{"formula": "O vacancy close to the GaN(0001)/Al2O3 interface", "case": "GaN(000-1)/a-Al2O3, N face, interface 2, 4.7 Å into a-Al2O3, site coordinated by 3 Al", "xc": "HISS", "remark": "one site in one model; shallow levels aren't counted; includes a wider rearrangement of the stack; a lower structure may be missing", "stable charge with the Fermi level at the VBM of GaN [e]": 2, "stable charge with the Fermi level at the CBM of GaN [e]": 0.00}
{"formula": "SiH3N(C(CH3)(NCH3))(CH3) adsorbed at the (111) facet of Cu", "xc": "detailed balance with unit sticking on rev-vdW-DF2", "remark": "this method missed its lab check on binding energies; some starts fell apart, so it may be short-lived", "log10 of the desorption rate constant in s⁻¹ (200 °C)": 10.0, "log10 of the desorption rate constant in s⁻¹ (300 °C)": 11.6, "log10 of the desorption rate constant in s⁻¹ (400 °C)": 12.8}
{"formula": "am-InGaZnO4", "case": "O atom (neighbours Zn at 1.91 Å (which has 4 O), In at 2.09 Å (5 O), In at 2.18 Å (6 O), In at 2.27 Å (6 O)), defect-free quenched configuration #4, spectral broadening 1 eV, measured ZnO peak used as the energy calibration standard", "xc": "LAK with a full core hole on r²SCAN geometries", "remark": "such values missed their lab check; a learned potential made the glass", "onset of the O K-edge absorption (where the cross-section reaches 0.25 Mb) [eV]": 532.05, "centroid of the O K-edge absorption (over 528 to 548 eV) [eV]": 538.41, "peak energy of the O K-edge absorption (1st of 3 peaks) [eV]": 534.0, "peak energy of the O K-edge absorption (2nd of 3 peaks) [eV]": 537.2, "peak energy of the O K-edge absorption (3rd of 3 peaks) [eV]": 539.6}
{"formula": "interstitial O2 in an amorphous In–Ga–Zn oxide with atomic ratio In:Ga:Zn = 2:1:1", "case": "at a site beside a void where it rests at charge 0 as a triplet O2 molecule, with O bonded to In at 2.54 Å, In at 2.57 Å, and O bonded to no metal, Fermi level at the conduction band minimum, against O2 gas", "xc": "r2SCAN", "remark": "a learned potential made the glass; not checked against measurements, and a related check on crystals missed; without dispersion; one site in one model; includes a lasting rearrangement of the glass", "formation energy (charge -2) [eV]": -0.04}
{"formula": "cluster of 2 Ti atoms on freestanding single-layer MoS2 with one S vacancy per 16 top-layer S sites", "case": "lowest-energy 2D structure, lying flat", "xc": "r²SCAN+rVV10", "remark": "the flat form isn't level", "shortest Ti-Ti distance within the cluster [Å]": 2.68, "shortest distance to a surface S atom [Å]": 2.40, "net Bader charge on the cluster [e]": 1.78, "net Hirshfeld spin moment on the cluster [μB]": 1.5, "adhesion energy against the free cluster frozen in this shape (positive if bound) [eV]": 6.84}
{"formula": "substitutional Ge at a top-layer Al site of the Al-terminated NiAl(100) surface", "xc": "rev-vdW-DF2", "remark": "this method missed its lab check on pure metals", "segregation energy (from the like site 5.7 Å deep, negative if this site is favored) [eV]": -0.99}
{"formula": "isolated neutral Ga–Rb diatomic system", "case": "lowest state found, classical two-body scattering using the repulsive portion of V(R), COM collision energy", "xc": "scalar-relativistic Hartree-Fock", "remark": "not checked against measurements", "momentum-transfer cross section (at 100 eV) [Å²]": 4.34, "momentum-transfer cross section (at 300 eV) [Å²]": 2.56, "momentum-transfer cross section (at 1000 eV) [Å²]": 1.40, "momentum-transfer cross section (at 3000 eV) [Å²]": 0.735}
{"formula": "electron-attachment-induced dissociation of gaseous VI into V⁻ and a neutral iodine atom", "xc": "B2GP-PLYP-D3(BJ)//ωB97X-D3(BJ)", "remark": "not checked against measurements; includes a large, rough spin-orbit shift", "thermochemical threshold energy at 0 K [eV]": 2.58}
{"formula": "hydroxylated monoclinic ZrO2(-111), with 4.5 bridging OH per nm²", "case": "reaction O-H* + Ru(EtCp)2 → O-Ru(EtCp)* + EtCpH (Ru(EtCp)2 = bis(ethylcyclopentadienyl)ruthenium) at a full inhibitor layer of 3-hexyne (bound by hexyne + H* → C6H11*; 3.0 per nm²), less one molecule per cell,, 1.33 nm² cell", "xc": "ωB97M-V//r²SCAN+rVV10", "remark": "not checked against measurements; the reference layer relaxed to a lower form", "transition-state energy (relative to the separated reactants) [eV]": 1.30, "activation barrier (from the adsorbed state) [eV]": 2.26, "shift of the transition-state energy by the inhibitor (inhibited less uninhibited surface, each at its best site) [eV]": 0.29, "reaction energy (from the separated reactants to the adsorbed products) [eV]": 1.11, "reaction energy (from the separated reactants to the separated products) [eV]": 2.41}
{"formula": "gaseous Mo(CO)4(PF3)", "case": "name: tetracarbonyl(trifluorophosphine)molybdenum", "xc": "ωB97M-V//ωB97X-D3(BJ)", "C 2p share of the extra electron's orbital in the relaxed anion [%]": 41, "Mo 4d share of the extra electron's orbital in the relaxed anion [%]": 25, "O 2p share of the extra electron's orbital in the relaxed anion [%]": 17, "Mo 5s share of the extra electron's orbital in the relaxed anion [%]": 6, "share of the extra electron's orbital in the relaxed anion that lies outside the free atoms' occupied shells [%]": 6, "root-mean-square radius of the extra electron's orbital in the relaxed anion [Å]": 2.2}
{"formula": "amorphous TiO2 with 4.1 OH/nm²", "case": "reaction Ru(acac)3 → Ru(acac)2* + acac* (Ru(acac)3 = tris(acetylacetonato)ruthenium), in-plane cell area 1.46 nm², pressure of the gas 10 Pa", "xc": "transition-state theory on r²SCAN+rVV10", "remark": "this method missed its lab check on sticking probabilities; a lower, reacted state exists; one patch of a glass that a learned potential made; with estimated vibrations", "log10 of the prefactor of the reaction from the adsorbed state in s⁻¹ (250 °C)": 12.3, "log10 of the rate constant of the reaction from the adsorbed state in s⁻¹ (250 °C)": -1.5}
{"formula": "5-layer stack of BN in Ab Ca Ab Bc Cb stacking", "case": "atomic planes listed from the bottom, A/B/C for anions and a/b/c for cations", "xc": "LDA", "remark": "not checked against measurements", "valence band maximum relative to the vacuum above [eV]": -5.887, "conduction band minimum relative to the vacuum above [eV]": -1.965}